- glassy InGaZnO4, Ga atom (neighbours O at 1.82, 1.84, 1.86 and 1.92 Å; nearest metal Ga at 2.82 Å), quenched sample no. 3, free of defects: LAK ΔSCF on r²SCAN geometries (remark: not checked against measurements; a learned potential made the glass) core-electron binding energy shift ΔCEBE of Ga 2p from the Ga mean in the defect-free film -0.28 eV